| Compound | Case | Theory | Remark | Result |
|---|---|---|---|---|
| reactant complex of the gas-phase ligand exchange Ir(Me-amd)(CO)2 + SiH2Cl2 → IrCl(CO)2 + SiH2ClN(C(CH3)(NCH3))(CH3) | singlet; Me-amd: N,N'-dimethylacetamidinate | r²SCAN-D4//ωB97X-D3(BJ) | not checked against measurements | enthalpy at 298 K relative to the separated reactants -21.6 kJ/mol |
| one Ag atom adsorbed on the Ta(110) slab with an applied equibiaxial tensile strain of 3% | - | r²SCAN+rVV10 | the program warned about an electronic state | distance to the nearest Ta atom (at its lowest site) 2.75 Å; height above the clean surface's outermost atom (at its lowest site) 2.10 Å; Bader charge (at its lowest site) -0.45 e; magnitude of its Hirshfeld spin moment (at its lowest site) 0.00 μB |